HSE06 hybrid DFT run on Sn3Si5 (space group Cm) finished: volume = 25.1 Å³ per atom